DFT results

(010) β-Ga2O3 hydroxylated to 5.8 bridging and 5.8 terminal OH/nm², C atom (in C2F3O2; bonded to 3 F and C) of the adsorbed product of the step OH* + CF3COOH → O2CCF3* + H2O, coverage 0.73 per nm² / HSE06 ΔSCF on r2SCAN+rVV10 geometries (remark: not checked against measurements; the product may have lower forms) / chemical shift ΔEb of the carbon 1s binding energy relative to carbon bonded to 3 fluorine atoms and to carbon in CF3COOH vapour: -1.38 eV
C on Si's site near the interface of SiO2 on 4H-SiC(11-20), 3.8 Å into the 4H-SiC from interface 1, at a site bonded to 4 C / r2SCAN (remark: one site in one model; the same calculation in HSE06 missed its lab check) / defect effective U parameter centered on charge state 0: 3.76 eV
amorphous In-Zn-O with In:Zn = 1:1, Zn atom (bonded to 6 O; to 5 O without the defect; 3.63 Å from the defect) at an O vacancy with one H 3.4 Å away (charge -1; as H on metal; the missing O was bonded to 3 In and 1 Zn; the metals nearest to the vacant site are Zn at 1.6 Å, In at 1.9 Å, In at 1.9 Å, In at 2.8 Å and In at 3.4 Å) / LAK on r2SCAN geometries (remark: such values missed their lab check; a learned potential made the glass; it may ionize in a larger cell; metals trap two of the electrons, and in HSE06 such forms are almost never as stable as charge +1) / ⁶⁷Zn C_Q: 24.4 MHz
monoclinic HfO2, zirconium–copper complex (Zr_Hf–Cu_i), charge +2, spin 1/2, about C1 symmetry, nucleus: Cu with 4 O at 1.90 to 1.91 Å and 2 Hf at 2.55 Å, part of the defect and with the most spin / DD-PBE0 on HSE06 geometries (remark: transition-metal guests' couplings missed their lab check; much of the isotropic part may be the PAW potential's error; the orbital term is left out, and may be large) / ⁶³Cu isotropic hyperfine constant: -363 MHz
one monolayer of Si2SeTe in the SnS structure type, oriented with Si,Se above and Si,Te below, uniform polarization reversal at fixed lattice, s is the path length over all atoms / r2SCAN+rVV10 (remark: not checked against measurements; the gap closes away from the polar form, so it's sensitive to the k-mesh) / relative energy at path length s = 0.16 Å (initial state taken as zero): 65.0 meV per 4-atom cell / relative energy at path length s = 0.3 Å (initial state taken as zero): 190.9 meV per 4-atom cell / relative energy at path length s = 0.47 Å (initial state taken as zero): 287.1 meV per 4-atom cell / relative energy at path length s = 0.63 Å (initial state taken as zero): 330.2 meV per 4-atom cell / relative energy at path length s = 0.78 Å (initial state taken as zero): 346.7 meV per 4-atom cell / relative energy at path length s = 0.96 Å (initial state taken as zero): 289.2 meV per 4-atom cell
GaP, cadmium–magnesium complex (Cd_Ga–Mg_Ga), in its lowest form at each charge / HSE06 (remark: not checked against measurements) / V_rel (q = -1, EF = VBM): 16.0 Å^3 / relaxation volume ΔV_rel of the -1 charge state, Fermi energy at the conduction band edge: 19.2 Å^3 / lowest (most negative or least positive) strain derivative of the formation energy among defect orientations, (001) biaxial tension, charge state -1, Fermi level at the valence band maximum: -124 meV/% / biaxial strain coefficient of the defect formation energy ((001) plane, tensile positive), highest value over all orientations, charge state -1, Fermi energy at the valence-band edge: -52 meV/% / dE_f/dε for uniaxial stress ∥ [110] (ε > 0 in tension, q = -1, EF = E_VBM, min. over orientations): -70 meV/% / max. dE_f/dε over orientations (uniaxial stress ∥ [110], tensile ε > 0, q = -1, EF = E_VBM): 19 meV/%
HfSiO4 [I41/amd], interstitial Ti / r2SCAN / net atomic charge of Ti from Bader analysis, defect charge state +4: 2.27 e / net atomic charge of Ti from Bader analysis, defect charge state +3: 1.97 e / net atomic charge of Ti from Bader analysis, defect charge state +2: 1.62 e / net atomic charge of Ti from Bader analysis, defect charge state -1: 1.97 e / net atomic charge of Ti from Bader analysis, defect charge state -2: 1.60 e
AlN, hafnium–silicon complex (Hf_Al–Si_Al), charge 0 / r2SCAN / Bader charge of one N atom 1.5 Å from the defect center: -2.21 e / Bader charge of one Al atom 2.4 Å from the defect center: 2.38 e / average Bader charge of 2 N atoms 2.5 Å from the defect center (lower-valued of 2 types at that distance): -2.38 e / average Bader charge of 2 N atoms 2.5 Å from the defect center (higher-valued of 2 types at that distance): -2.21 e / Bader charge of one Al atom 2.7 Å from the defect center: 2.40 e / Bader charge of one N atom 3.3 Å from the defect center: -2.33 e
water attack on cluster-modeled SnO2 (Sn(OH)3-OSn(OH)3) with Sn-O bond rupture in aqueous solution, 4 further explicit waters, in pure water, hydrolysis / LC-ωPBE-D3(BJ)/SMD//B3LYP-D4 (remark: this method missed its lab check; the metal has fewer neighbors than in many solids, so may react far more easily than its film; the metal may hold too few waters; ωB97M-V's barriers on metals are below measured ones; forms with a further bridge, which can be much lower, were left out) / log10 of the pseudo-first-order Eyring rate constant per bond in s⁻¹ at 25 °C in pure water: 5.2
GaN, indium–vacancy complex (In_Ga–v_Ga), net spin 2 μB at charge -1 and 1 μB at charge -2, in a metastable form at charge -2 / r2SCAN (remark: such values missed their lab check) / full width at half maximum of the emission band at 0 K for electron capture at charge -1: 0.31 eV / photoluminescence linewidth at 0 K for recombination of a valence-band hole with the defect in charge state -2: 0.31 eV
the reaction AlI3* + CuI* → AlI4* + Cu* on Al/Cu-terminated η2-CuAl(001) (axes b < c < a) / RPBE//rev-vdW-DF2 (remark: only an estimate, as no saddle converged; further bonds break past the saddle) / Ea relative to separately adsorbed reactants: 1.23 eV
a Si dangling bond (backed by three Si) near the interface of SiO2 on Si0.75Ge0.25(001) strained to Si, 0.8 Å into the Si0.75Ge0.25 from interface 2, total charge 0, reaction: Si-H + NH3 → Si-NH2 + H2 / HSE06 (remark: one path at one site in one model; not checked against measurements) / Ea,fwd: 1.00 eV / energy of the transition state relative to the final state: 0.91 eV / reaction energy, ΔE: 0.09 eV